Computed values

Within r²SCAN, an O atom (bonded to 3 In and 1 Ga; 2.75 Å from the defect) at interstitial H (charge -1; as a hydroxyl; nearest metals Ga at 2.3 Å, In at 2.7 Å, Zn at 2.7 Å, In at 2.9 Å and In at 3.0 Å) in amorphous In-Ga-Zn oxide (In:Ga:Zn = 2:1:3) (remark: not checked against measurements; a learned potential made the glass; the structure isn't a minimum in HSE06; it may ionize in a larger cell; metals trap two of the electrons, and in HSE06 such forms are almost never as stable as charge +1; without the cell's charged background, about 0.2 eV higher per unit of positive charge; with the core hole its sign may differ) is found to have an initial-state O 1s binding-energy shift (relative to its element's mean in the defect-free film) of 0.22 eV and an initial-state O 1s binding-energy shift (relative to the same atom without the defect) of 0.07 eV. An O atom (bonded to 4 In; 2.45 Å from the defect) at interstitial H (charge -1; as H on metal; nearest metals In at 1.8 Å, In at 2.1 Å, In at 2.3 Å, In at 2.8 Å and In at 3.5 Å) in a-In-Ga-O (cation ratio In:Ga = 3:1) was studied in r²SCAN (remark: not checked against measurements; a learned potential made the glass; usually not the lowest form at this charge; without the cell's charged background, about 0.2 eV higher per unit of positive charge; with the core hole its sign may differ), where its initial-state O 1s binding-energy shift (relative to its element's mean in the defect-free film) equals -0.33 eV and its initial-state O 1s binding-energy shift (relative to the same atom without the defect) equals -0.46 eV. An O atom (bonded to 1 In and 2 Ga; 1.66 Å from the defect) at an O vacancy (charge +2; the missing O was bonded to 3 Ga; nearest metals Ga at 1.4 Å, Ga at 2.2 Å, Ga at 2.4 Å, Ga at 3.4 Å and Ga at 3.5 Å) in amorphous In-Ga oxide (In:Ga = 1:5) was studied in r²SCAN (remark: not checked against measurements; a learned potential made the glass; the structure isn't a minimum in HSE06; includes a lasting rearrangement of the glass; without the cell's charged background, about 0.2 eV higher per unit of positive charge; with the core hole its sign may differ), where its initial-state O 1s binding-energy shift (relative to its element's mean in the defect-free film) equals 0.29 eV and its initial-state O 1s binding-energy shift (relative to the same atom without the defect) equals 0.82 eV. Within r²SCAN, an O atom (bonded to 3 Ga; 2.86 Å from the defect) (the higher in shift of 2 such) at interstitial H (charge +1; as a hydroxyl; nearest metals Ga at 2.3 Å, Ga at 2.4 Å, Ga at 2.4 Å, Ga at 2.5 Å and Ga at 2.9 Å) in amorphous Ga₂O₃ (remark: not checked against measurements; a learned potential made the glass; without the cell's charged background, about 0.2 eV higher per unit of positive charge; with the core hole its sign may differ) is found to have an initial-state O 1s binding-energy shift (relative to its element's mean in the defect-free film) of 0.36 eV and an initial-state O 1s binding-energy shift (relative to the same atom without the defect) of 0.63 eV. Within r²SCAN, an O atom (neighbours Zn at 2.10 Å (which has 4 O), In at 2.19 Å (5 O), Zn at 2.21 Å (5 O), In at 2.30 Å (6 O); 2.35 Å from the defect) at an O vacancy (charge +2; the missing O was bonded to 2 In and 2 Zn; nearest metals Zn at 2.1 Å, In at 2.3 Å, Zn at 2.5 Å, In at 3.0 Å and In at 3.6 Å) in a-In-Zn-O (cation ratio In:Zn = 1:1) (remark: not checked against measurements; a learned potential made the glass; includes a lasting rearrangement of the glass; without the cell's charged background, about 0.2 eV higher per unit of positive charge; with the core hole its sign may differ) is found to have an initial-state O 1s binding-energy shift (relative to its element's mean in the defect-free film) of 0.53 eV and an initial-state O 1s binding-energy shift (relative to the same atom without the defect) of 0.88 eV. An O atom (of a hydroxyl; neighbours Ga at 1.90 Å (which has 3 O), Ga at 1.97 Å (5 O); H at 0.968 Å; 0.97 Å from the defect) at interstitial H (charge -1; as a hydroxyl; nearest metals Ga at 2.4 Å, Ga at 2.5 Å, Zn at 2.8 Å, Ga at 2.9 Å and Ga at 3.0 Å) in a-Ga-Zn-O (cation ratio Ga:Zn = 5:1) was studied in r²SCAN (remark: not checked against measurements; a learned potential made the glass; metals trap two of the electrons; includes a lasting rearrangement of the glass; without the cell's charged background, about 0.2 eV higher per unit of positive charge; with the core hole its sign may differ), where its initial-state O 1s binding-energy shift (relative to its element's mean in the defect-free film) equals 0.32 eV and its initial-state O 1s binding-energy shift (relative to the same atom without the defect) equals 0.28 eV. Within r²SCAN, an O atom (bonded to 2 Ga and 1 Zn; 2.78 Å from the defect) (the higher in shift of 2 such) at interstitial H (charge +1; as a hydroxyl; nearest metals Ga at 2.3 Å, Ga at 2.4 Å, Zn at 2.5 Å, Zn at 2.9 Å and Ga at 3.1 Å) in non-crystalline In–Ga–Zn oxide with [In]:[Ga]:[Zn] = 1:3:2 (remark: not checked against measurements; a learned potential made the glass; includes a lasting rearrangement of the glass; without the cell's charged background, about 0.2 eV higher per unit of positive charge; with the core hole its sign may differ) is found to have an initial-state O 1s binding-energy shift (relative to its element's mean in the defect-free film) of 0.27 eV and an initial-state O 1s binding-energy shift (relative to the same atom without the defect) of 0.06 eV. Within r²SCAN, an O atom (bonded to 1 In and 2 Zn; 3.90 Å from the defect) at an O vacancy (charge +2; the missing O was bonded to 3 In and 1 Zn; nearest metals In at 2.3 Å, Zn at 2.4 Å, In at 2.7 Å, In at 2.8 Å and In at 3.0 Å) in a-In-Zn-O (cation ratio In:Zn = 2:1) (remark: not checked against measurements; a learned potential made the glass; includes a lasting rearrangement of the glass; without the cell's charged background, about 0.2 eV higher per unit of positive charge; with the core hole its sign may differ) is found to have an initial-state O 1s binding-energy shift (relative to its element's mean in the defect-free film) of 0.29 eV and an initial-state O 1s binding-energy shift (relative to the same atom without the defect) of 0.45 eV. Within r²SCAN, an O atom (bonded to 4 Zn; 3.19 Å from the defect) at interstitial H (charge -1; as a hydroxyl; nearest metals Ga at 2.4 Å, Zn at 2.5 Å, Zn at 2.5 Å, Zn at 2.7 Å and Zn at 2.7 Å) in a-Ga-Zn-O (cation ratio Ga:Zn = 1:2) (remark: not checked against measurements; a learned potential made the glass; metals trap two of the electrons, and in HSE06 such forms are almost never as stable as charge +1; includes a lasting rearrangement of the glass; without the cell's charged background, about 0.2 eV higher per unit of positive charge; with the core hole its sign may differ) is found to have an initial-state O 1s binding-energy shift (relative to its element's mean in the defect-free film) of -0.28 eV and an initial-state O 1s binding-energy shift (relative to the same atom without the defect) of -0.15 eV. Within r²SCAN, an O atom (bonded to 2 Ga and 1 Zn; 1.75 Å from the defect) at interstitial H (charge +1; as a hydroxyl; nearest metals Ga at 2.4 Å, Zn at 2.4 Å, Ga at 2.7 Å, Ga at 2.7 Å and Zn at 2.9 Å) in a-Ga-Zn-O (cation ratio Ga:Zn = 1:1) (remark: not checked against measurements; a learned potential made the glass; includes a lasting rearrangement of the glass; without the cell's charged background, about 0.2 eV higher per unit of positive charge; with the core hole its sign may differ) is found to have an initial-state O 1s binding-energy shift (relative to its element's mean in the defect-free film) of 0.16 eV and an initial-state O 1s binding-energy shift (relative to the same atom without the defect) of 0.29 eV. Within r²SCAN, an O atom (of a hydroxyl; neighbours Zn at 2.06 Å (which has 4 O), Zn at 2.18 Å (4 O), In at 2.35 Å (6 O); H at 0.969 Å; 0.97 Å from the defect) at an O vacancy holding two H (charge +2; as one H on metal and a hydroxyl; the missing O was bonded to 3 In and 1 Zn; nearest metals In at 2.1 Å, In at 2.3 Å, Zn at 2.3 Å, In at 2.6 Å and Ga at 3.3 Å) in amorphous In-Ga-Zn oxide (In:Ga:Zn = 4:1:1) (remark: not checked against measurements; a learned potential made the glass; without the cell's charged background, about 0.2 eV higher per unit of positive charge; with the core hole its sign may differ) is found to have an initial-state O 1s binding-energy shift (relative to its element's mean in the defect-free film) of 1.25 eV and an initial-state O 1s binding-energy shift (relative to the same atom without the defect) of 1.99 eV. An O atom (bonded to 2 In and 2 Zn; 3.76 Å from the defect) at interstitial H (charge -1; as a hydroxyl; nearest metals Zn at 2.3 Å, Zn at 2.3 Å, Zn at 2.6 Å, In at 2.6 Å and In at 2.6 Å) in amorphous In-Zn oxide (In:Zn = 1:5) was studied in r²SCAN (remark: not checked against measurements; a learned potential made the glass; metals trap two of the electrons, and in HSE06 such forms are almost never as stable as charge +1; without the cell's charged background, about 0.2 eV higher per unit of positive charge; with the core hole its sign may differ), where its initial-state O 1s binding-energy shift (relative to its element's mean in the defect-free film) equals 0.29 eV and its initial-state O 1s binding-energy shift (relative to the same atom without the defect) equals 0.50 eV. An O atom (of a hydroxyl; neighbours In at 2.05 Å (which has 4 O), In at 2.18 Å (6 O); H at 0.978 Å; 0.98 Å from the defect) at interstitial H (charge -1; as a hydroxyl; nearest metals In at 2.7 Å, In at 2.7 Å, In at 2.9 Å, In at 3.3 Å and In at 3.3 Å) in a-In-Zn-O (cation ratio In:Zn = 5:1) was studied in r²SCAN (remark: not checked against measurements; a learned potential made the glass; metals trap two of the electrons, and in HSE06 such forms are almost never as stable as charge +1; includes a lasting rearrangement of the glass; without the cell's charged background, about 0.2 eV higher per unit of positive charge; with the core hole its sign may differ), where its initial-state O 1s binding-energy shift (relative to its element's mean in the defect-free film) equals 0.74 eV and its initial-state O 1s binding-energy shift (relative to the same atom without the defect) equals 0.77 eV. An O atom (neighbours Ga at 1.80 Å (which has 4 O), In at 2.07 Å (4 O), Ga at 2.21 Å (4 O); 2.54 Å from the defect) at an O vacancy holding two H (charge 0; as two H on metals; the missing O was bonded to 2 In and 1 Ga; nearest metals Ga at 1.9 Å, Ga at 2.7 Å, In at 2.9 Å, Ga at 3.2 Å and In at 3.3 Å) in a-In-Ga-O (cation ratio In:Ga = 1:2) was studied in r²SCAN (remark: not checked against measurements; a learned potential made the glass; with the core hole its sign may differ), where its initial-state O 1s binding-energy shift (relative to its element's mean in the defect-free film) equals -0.80 eV and its initial-state O 1s binding-energy shift (relative to the same atom without the defect) equals -0.99 eV. An O atom (bonded to 1 In, 1 Ga and 1 Zn; 3.78 Å from the defect) at interstitial H (charge -1; as H on metal; nearest metals In at 1.8 Å, Ga at 2.5 Å, Zn at 2.7 Å, In at 3.0 Å and Ga at 3.1 Å) in amorphous In-Ga-Zn oxide (In:Ga:Zn = 3:2:1) was studied in r²SCAN (remark: not checked against measurements; a learned potential made the glass; usually not the lowest form at this charge; without the cell's charged background, about 0.2 eV higher per unit of positive charge; with the core hole its sign may differ), where its initial-state O 1s binding-energy shift (relative to its element's mean in the defect-free film) equals -0.27 eV and its initial-state O 1s binding-energy shift (relative to the same atom without the defect) equals 0.05 eV. Within r²SCAN, an O atom (bonded to 2 In and 1 Ga; 3.17 Å from the defect) at an O vacancy holding one H (charge -1; as H on metal; the missing O was bonded to 1 In and 2 Ga; nearest metals Ga at 1.7 Å, Ga at 1.9 Å, In at 1.9 Å, In at 3.2 Å and In at 3.3 Å) in a-In-Ga-O (cation ratio In:Ga = 2:1) (remark: not checked against measurements; a learned potential made the glass; it may ionize in a larger cell; metals trap two of the electrons, and in HSE06 such forms are almost never as stable as charge +1; without the cell's charged background, about 0.2 eV higher per unit of positive charge; with the core hole its sign may differ) is found to have an initial-state O 1s binding-energy shift (relative to its element's mean in the defect-free film) of -0.14 eV and an initial-state O 1s binding-energy shift (relative to the same atom without the defect) of -0.34 eV. An O atom (bonded to 1 In and 3 Zn; 2.73 Å from the defect) at interstitial H (charge -1; as H on metal; nearest metals Zn at 1.5 Å, Zn at 1.8 Å, Zn at 2.1 Å, Zn at 2.7 Å and Zn at 3.1 Å) in amorphous In-Zn oxide (In:Zn = 1:3) was studied in r²SCAN (remark: not checked against measurements; a learned potential made the glass; usually not the lowest form at this charge; without the cell's charged background, about 0.2 eV higher per unit of positive charge; with the core hole its sign may differ), where its initial-state O 1s binding-energy shift (relative to its element's mean in the defect-free film) equals 0.05 eV and its initial-state O 1s binding-energy shift (relative to the same atom without the defect) equals -0.15 eV. An O atom (bonded to 1 In and 2 Ga; 3.49 Å from the defect) at an O vacancy with one H 2.4 Å away (charge -1; as H on metal; the missing O was bonded to 2 In, 1 Ga and 1 Zn; the metals nearest to the vacant site are In at 1.7 Å, Ga at 1.9 Å, Zn at 2.3 Å, In at 2.6 Å and Zn at 3.4 Å) in non-crystalline In–Ga–Zn oxide with [In]:[Ga]:[Zn] = 1:3:6 was studied in r²SCAN (remark: not checked against measurements; a learned potential made the glass; it may ionize in a larger cell; metals trap two of the electrons, and in HSE06 such forms are almost never as stable as charge +1; without the cell's charged background, about 0.2 eV higher per unit of positive charge; with the core hole its sign may differ), where its initial-state O 1s binding-energy shift (relative to its element's mean in the defect-free film) equals 0.05 eV and its initial-state O 1s binding-energy shift (relative to the same atom without the defect) equals 0.07 eV. An O atom (bonded to 1 In and 3 Ga; 3.46 Å from the defect) at an O vacancy (charge +2; the missing O was bonded to 1 In and 2 Ga; nearest metals Ga at 2.6 Å, In at 2.6 Å, Ga at 2.8 Å, Ga at 3.0 Å and Ga at 3.2 Å) in non-crystalline In–Ga–Zn oxide with [In]:[Ga]:[Zn] = 1:4:1 was studied in r²SCAN (remark: not checked against measurements; a learned potential made the glass; without the cell's charged background, about 0.2 eV higher per unit of positive charge; with the core hole its sign may differ), where its initial-state O 1s binding-energy shift (relative to its element's mean in the defect-free film) equals 1.07 eV and its initial-state O 1s binding-energy shift (relative to the same atom without the defect) equals 0.57 eV. Within r²SCAN, an O atom (bonded to 3 In and 1 Ga; to 2 In and 1 Ga without the defect; 3.10 Å from the defect) at an O vacancy holding two H (charge +2; as one H on metal and a hydroxyl; the missing O was bonded to 2 In, 1 Ga and 1 Zn; nearest metals Zn at 2.0 Å, In at 2.2 Å, In at 2.3 Å, Ga at 2.5 Å and In at 3.4 Å) in non-crystalline In–Ga–Zn oxide with [In]:[Ga]:[Zn] = 1:2:1 (remark: not checked against measurements; a learned potential made the glass; without the cell's charged background, about 0.2 eV higher per unit of positive charge; with the core hole its sign may differ) is found to have an initial-state O 1s binding-energy shift (relative to its element's mean in the defect-free film) of 0.14 eV and an initial-state O 1s binding-energy shift (relative to the same atom without the defect) of 0.39 eV. An O atom (bonded to 2 In and 1 Zn; to 3 In and 1 Zn without the defect; 3.40 Å from the defect) at interstitial H (charge +1; as a hydroxyl; nearest metals In at 2.6 Å, In at 2.6 Å, In at 2.6 Å, Zn at 2.7 Å and Zn at 3.0 Å) in amorphous InGaZnO4 (cooled at 3 K/ps) was studied in r²SCAN (remark: not checked against measurements; a learned potential made the glass; without the cell's charged background, about 0.2 eV higher per unit of positive charge; with the core hole its sign may differ), where its initial-state O 1s binding-energy shift (relative to its element's mean in the defect-free film) equals -0.70 eV and its initial-state O 1s binding-energy shift (relative to the same atom without the defect) equals -0.09 eV. An O atom (bonded to 2 In and 2 Ga; to 1 In and 2 Ga without the defect; 3.32 Å from the defect) at interstitial H (charge -1; as a hydroxyl; nearest metals Zn at 2.3 Å, Zn at 2.4 Å, In at 2.6 Å, Ga at 2.6 Å and Ga at 2.7 Å) in amorphous In-Ga-Zn oxide (In:Ga:Zn = 2:3:1) was studied in r²SCAN (remark: not checked against measurements; a learned potential made the glass; metals trap two of the electrons, and in HSE06 such forms are almost never as stable as charge +1; includes a lasting rearrangement of the glass; without the cell's charged background, about 0.2 eV higher per unit of positive charge; with the core hole its sign may differ), where its initial-state O 1s binding-energy shift (relative to its element's mean in the defect-free film) equals -0.16 eV and its initial-state O 1s binding-energy shift (relative to the same atom without the defect) equals -0.42 eV. Within r²SCAN, an O atom (bonded to 3 In; 3.30 Å from the defect) at an O vacancy with one H 3.3 Å away (charge -1; as H on metal; the missing O was bonded to 3 In; the metals nearest to the vacant site are In at 1.4 Å, In at 1.9 Å, In at 2.3 Å, In at 3.1 Å and In at 3.8 Å) in amorphous In₂O₃ (remark: not checked against measurements; a learned potential made the glass; metals trap two of the electrons, and in HSE06 such forms are almost never as stable as charge +1; without the cell's charged background, about 0.2 eV higher per unit of positive charge; with the core hole its sign may differ) is found to have an initial-state O 1s binding-energy shift (relative to its element's mean in the defect-free film) of -0.49 eV and an initial-state O 1s binding-energy shift (relative to the same atom without the defect) of -0.09 eV. Within r²SCAN, an O atom (bonded to 2 In and 1 Ga; 3.04 Å from the defect) at an O vacancy holding two H (charge +2; as one H on metal and a hydroxyl; the missing O was bonded to 3 In and 1 Zn; nearest metals Zn at 1.9 Å, In at 2.1 Å, In at 2.2 Å, Ga at 3.7 Å and In at 3.8 Å) in amorphous In-Ga-Zn oxide (In:Ga:Zn = 2:1:2) (remark: not checked against measurements; a learned potential made the glass; without the cell's charged background, about 0.2 eV higher per unit of positive charge; with the core hole its sign may differ) is found to have an initial-state O 1s binding-energy shift (relative to its element's mean in the defect-free film) of 0.29 eV and an initial-state O 1s binding-energy shift (relative to the same atom without the defect) of 0.01 eV.